Simulation summary

cubic LiAu₅ (F-43m) / PBE+D3(BJ) / density of states within about 0.2 eV of the Fermi level: 0.201 states/eV per atom